Within DFT-r2SCAN, Au₆RhZr₂ (C2/m, #12) is found to have a per-atom electron population of the occupied Zr(4d) states of 3.0, a normalized first moment of the occupied Zr 4d projected density of states about E_F of -3.31 eV, a per-atom electron population of the occupied Rh(4d) states of 8.4, a normalized first moment of the occupied Rh 4d projected density of states about E_F of -2.81 eV, a per-atom electron population of the occupied Au(5d) states of 9.6 and a normalized first moment of the occupied Au 5d projected density of states about E_F of -5.02 eV. Au₂CaY (P4/mmm, #123) was studied in DFT-r2SCAN, where its per-atom electron population of the occupied Y(4d) states equals 2.3, its normalized first moment of the occupied Y 4d projected density of states about E_F equals -2.69 eV, its per-atom electron population of the occupied Au(5d) states equals 9.7 and its normalized first moment of the occupied Au 5d projected density of states about E_F equals -4.89 eV. Within r2SCAN+rVV10, Se₄TaZr (P2/m, #10) is found to have a per-atom electron population of the occupied Zr(4d) states of 2.8, a per-atom electron population of the occupied Ta(5d) states of 3.7, a per-atom electron population of the occupied Se(4p) states of 4.4 and a normalized first moment of the occupied Se 4p projected density of states about E_F of -3.51 eV. Within DFT-r2SCAN, Sr2CuF8 (P-1) is found to have a per-atom electron population of the occupied Cu(3d) states of 8.8, an occupied Cu 3d band centre relative to the VBM of -2.64 eV, a per-atom electron population of the occupied F(2p) states of 5.6 and an occupied F 2p band centre relative to the VBM of -2.00 eV. Co3Ga16 (Ccce) was studied in DFT-r2SCAN, where its per-atom electron population of the occupied Co(3d) states equals 8.0, its normalized first moment of the occupied Co 3d projected density of states about E_F equals -1.96 eV, its per-atom electron population of the occupied Ga(4s) states equals 1.1, its normalized first moment of the occupied Ga 4s projected density of states about E_F equals -6.54 eV, its per-atom electron population of the occupied Ga(4p) states equals 2.0 and its normalized first moment of the occupied Ga 4p projected density of states about E_F equals -4.41 eV. BCoSr (P4/nmm, #129) was studied in r2SCAN+rVV10, where its per-atom electron population of the occupied Co(3d) states equals 7.9, its normalized first moment of the occupied Co 3d projected density of states about E_F equals -2.32 eV, its per-atom electron population of the occupied B(2p) states equals 2.8 and its normalized first moment of the occupied B 2p projected density of states about E_F equals -3.28 eV. Within DFT-r2SCAN, BaIrMg₂Zn (P4/mmm, #123) is found to have a per-atom electron population of the occupied Ba(5p) states of 6.0, a normalized first moment of the occupied Ba 5p projected density of states about E_F of -14.31 eV, a per-atom electron population of the occupied Ir(5d) states of 8.8, a normalized first moment of the occupied Ir 5d projected density of states about E_F of -2.24 eV, a per-atom electron population of the occupied Zn(3d) states of 10 and a normalized first moment of the occupied Zn 3d projected density of states about E_F of -6.73 eV. Within r2SCAN+rVV10, thorium(IV) chloride (I4₁/a, #88) is found to have a per-atom electron population of the occupied Th(6d) states of 2.0, a per-atom electron population of the occupied Th(5f) states of 0.6, an occupied Th 5f band centre relative to the VBM of -1.51 eV, a per-atom electron population of the occupied Cl(3p) states of 5.3 and an occupied Cl 3p band centre relative to the VBM of -1.70 eV. Within DFT-r2SCAN, CuIn₂ (Fm3̄m, #225) is found to have a per-atom electron population of the occupied Cu(3d) states of 9.7, a normalized first moment of the occupied Cu 3d projected density of states about E_F of -3.56 eV, a per-atom electron population of the occupied In(5s) states of 1.2, a normalized first moment of the occupied In 5s projected density of states about E_F of -5.64 eV, a per-atom electron population of the occupied In(5p) states of 2.1 and a normalized first moment of the occupied In 5p projected density of states about E_F of -3.41 eV. Cu9Ti2O6(B2O5)2(BO3)2 (P-1) was studied in r2SCAN+U, where its per-atom electron population of the occupied O(2p) states equals 5.0 and its occupied O 2p band centre relative to the VBM equals -3.37 eV. F₆IrRb₂ (P3̄m1, #164) was studied in DFT-r2SCAN, where its per-atom electron population of the occupied Rb(4p) states equals 6.0, its occupied Rb 4p band centre relative to the VBM equals -9.31 eV, its per-atom electron population of the occupied Ir(5d) states equals 6.4, its occupied Ir 5d band centre relative to the VBM equals -3.32 eV, its per-atom electron population of the occupied F(2p) states equals 5.6 and its occupied F 2p band centre relative to the VBM equals -4.40 eV. Within DFT-r2SCAN, C₆La₃Mn₂ (P6₃/m, #176) is found to have a per-atom electron population of the occupied La(5d) states of 1.9, a normalized first moment of the occupied La 5d projected density of states about E_F of -3.23 eV, a per-atom electron population of the occupied La(4f) states of 0.2, a normalized first moment of the occupied La 4f projected density of states about E_F of -2.18 eV, a per-atom electron population of the occupied Mn(3d) states of 5.6 and a normalized first moment of the occupied Mn 3d projected density of states about E_F of -2.68 eV. CCoLa₄ (P2/m, #10) was studied in r2SCAN+rVV10, where its per-atom electron population of the occupied C(2p) states equals 3.0 and its normalized first moment of the occupied C 2p projected density of states about E_F equals -2.03 eV. La6ScGe2S14 (P3) was studied in DFT-r2SCAN, where its per-atom electron population of the occupied Ge(4p) states equals 2.1, its per-atom electron population of the occupied S(3p) states equals 4.6 and its normalized first moment of the occupied S 3p projected density of states about E_F equals -4.25 eV. BiK₂O₈PW (Ibca, #73) was studied in DFT-r2SCAN, where its per-atom electron population of the occupied K(3p) states equals 6.0, its occupied K 3p band centre relative to the VBM equals -11.38 eV, its per-atom electron population of the occupied Bi(6s) states equals 1.9, its occupied Bi 6s band centre relative to the VBM equals -7.37 eV, its per-atom electron population of the occupied Bi(6p) states equals 1.1 and its occupied Bi 6p band centre relative to the VBM equals -4.16 eV. La2Ag4InAl3 (P-4m2) was studied in DFT-r2SCAN, where its per-atom electron population of the occupied In(5s) states equals 1.2, its normalized first moment of the occupied In 5s projected density of states about E_F equals -5.77 eV, its per-atom electron population of the occupied In(5p) states equals 2.3, its normalized first moment of the occupied In 5p projected density of states about E_F equals -2.61 eV, its per-atom electron population of the occupied Al(3p) states equals 2.4 and its normalized first moment of the occupied Al 3p projected density of states about E_F equals -2.25 eV. AgAlSr (Pnma, #62) was studied in DFT-r2SCAN, where its per-atom electron population of the occupied Ag(4d) states equals 9.8, its normalized first moment of the occupied Ag 4d projected density of states about E_F equals -5.35 eV, its per-atom electron population of the occupied Al(3p) states equals 2.8 and its normalized first moment of the occupied Al 3p projected density of states about E_F equals -2.02 eV. Fe₅Ga₇Zr (Imm2, #44) was studied in DFT-r2SCAN, where its per-atom electron population of the occupied Zr(4d) states equals 3.2, its normalized first moment of the occupied Zr 4d projected density of states about E_F equals -2.41 eV, its per-atom electron population of the occupied Fe(3d) states equals 6.8, its normalized first moment of the occupied Fe 3d projected density of states about E_F equals -2.62 eV, its per-atom electron population of the occupied Ga(4s) states equals 1.1 and its normalized first moment of the occupied Ga 4s projected density of states about E_F equals -7.02 eV. Within DFT-r2SCAN, La2MgNi4Si3 (P-4m2) is found to have a per-atom electron population of the occupied La(5d) states of 2.4, a normalized first moment of the occupied La 5d projected density of states about E_F of -2.67 eV, a per-atom electron population of the occupied La(4f) states of 0.2, a normalized first moment of the occupied La 4f projected density of states about E_F of -1.82 eV, a per-atom electron population of the occupied Ni(3d) states of 8.9 and a normalized first moment of the occupied Ni 3d projected density of states about E_F of -2.01 eV. Within r2SCAN+rVV10, C₁₀H₈Cl₂N₂OPb (C2, #5) is found to have a per-atom electron population of the occupied Cl(3p) states of 5.5 and an occupied Cl 3p band centre relative to the VBM of -1.75 eV. MnTaWO6 (P42nm) was studied in r2SCAN+U, where its per-atom electron population of the occupied Mn(3d) states equals 5.1, its occupied Mn 3d band centre relative to the VBM equals -2.57 eV, its per-atom electron population of the occupied Ta(5d) states equals 2.3, its occupied Ta 5d band centre relative to the VBM equals -5.46 eV, its per-atom electron population of the occupied W(5d) states equals 3.2 and its occupied W 5d band centre relative to the VBM equals -4.76 eV. Within DFT-r2SCAN, CrMnRuSn (F4̄3m, #216) is found to have a per-atom electron population of the occupied Cr(3d) states of 5.1, a normalized first moment of the occupied Cr 3d projected density of states about E_F of -2.39 eV, a per-atom electron population of the occupied Mn(3d) states of 5.5, a normalized first moment of the occupied Mn 3d projected density of states about E_F of -2.96 eV, a per-atom electron population of the occupied Ru(4d) states of 7.6 and a normalized first moment of the occupied Ru 4d projected density of states about E_F of -2.32 eV. GdInRh (P6̄2m, #189) was studied in DFT-r2SCAN, where its per-atom electron population of the occupied Gd(5d) states equals 2.0, its normalized first moment of the occupied Gd 5d projected density of states about E_F equals -2.35 eV, its per-atom electron population of the occupied Gd(4f) states equals 7.1, its normalized first moment of the occupied Gd 4f projected density of states about E_F equals -5.19 eV, its per-atom electron population of the occupied Rh(4d) states equals 8.5 and its normalized first moment of the occupied Rh 4d projected density of states about E_F equals -2.20 eV. Within r2SCAN+U, Ag₂F₈NiRh (P2/m, #10) is found to have a per-atom electron population of the occupied Ag(4d) states of 9.7, a normalized first moment of the occupied Ag 4d projected density of states about E_F of -1.82 eV, a per-atom electron population of the occupied Ni(3d) states of 8.1, a normalized first moment of the occupied Ni 3d projected density of states about E_F of -3.13 eV, a per-atom electron population of the occupied Rh(4d) states of 7.0 and a normalized first moment of the occupied Rh 4d projected density of states about E_F of -2.36 eV. bismuth copper oxysulfide (C222₁, #20) was studied in DFT-r2SCAN, where its per-atom electron population of the occupied O(2p) states equals 4.9, its occupied O 2p band centre relative to the VBM equals -4.16 eV, its per-atom electron population of the occupied S(3p) states equals 4.9 and its occupied S 3p band centre relative to the VBM equals -2.84 eV. Within DFT-r2SCAN, AlAuBaIn₂ (I4mm, #107) is found to have a per-atom electron population of the occupied In(5p) states of 2.3, a normalized first moment of the occupied In 5p projected density of states about E_F of -2.80 eV, a per-atom electron population of the occupied Al(3p) states of 2.4 and a normalized first moment of the occupied Al 3p projected density of states about E_F of -2.70 eV. Within DFT-r2SCAN, CaAuSi (P63/mmc) is found to have a per-atom electron population of the occupied Au(5d) states of 9.6, a normalized first moment of the occupied Au 5d projected density of states about E_F of -5.22 eV, a per-atom electron population of the occupied Si(3p) states of 3.6 and a normalized first moment of the occupied Si 3p projected density of states about E_F of -2.44 eV. Ba₅O₁₁Sb₂ (C2/c, #15) was studied in DFT-r2SCAN, where its per-atom electron population of the occupied Ba(5p) states equals 5.9, its occupied Ba 5p band centre relative to the VBM equals -11.40 eV, its per-atom electron population of the occupied Sb(5s) states equals 0.7, its occupied Sb 5s band centre relative to the VBM equals -7.91 eV, its per-atom electron population of the occupied Sb(5p) states equals 1.1 and its occupied Sb 5p band centre relative to the VBM equals -4.64 eV. Within r2SCAN+rVV10, C8H8CuN14O4 (P21/c) is found to have a per-atom electron population of the occupied N(2p) states of 3.3, an occupied N 2p band centre relative to the VBM of -4.65 eV, a per-atom electron population of the occupied H(1s) states of 0.6 and an occupied H 1s band centre relative to the VBM of -7.50 eV. Ag₆Mo₁₀O₃₃ (P1̄, #2) was studied in DFT-r2SCAN, where its per-atom electron population of the occupied Ag(4d) states equals 9.8, its occupied Ag 4d band centre relative to the VBM equals -1.30 eV, its per-atom electron population of the occupied Mo(4d) states equals 3.4, its occupied Mo 4d band centre relative to the VBM equals -4.91 eV, its per-atom electron population of the occupied O(2p) states equals 4.7 and its occupied O 2p band centre relative to the VBM equals -3.40 eV. NpO₆TlV (C2, #5) was studied in r2SCAN+U, where its per-atom electron population of the occupied Tl(6s) states equals 1.9, its occupied Tl 6s band centre relative to the VBM equals -2.21 eV, its per-atom electron population of the occupied Tl(6p) states equals 0.4, its occupied Tl 6p band centre relative to the VBM equals -2.85 eV, its per-atom electron population of the occupied Np(6d) states equals 1.6 and its occupied Np 6d band centre relative to the VBM equals -3.45 eV. Within r2SCAN+rVV10, AgI₆Sr₂Tl (R3, #146) is found to have a per-atom electron population of the occupied Tl(6s) states of 2.0, an occupied Tl 6s band centre relative to the VBM of -4.10 eV, a per-atom electron population of the occupied Tl(6p) states of 1.0, a per-atom electron population of the occupied Ag(4d) states of 10, an occupied Ag 4d band centre relative to the VBM of -2.65 eV and a per-atom electron population of the occupied I(5p) states of 5.6.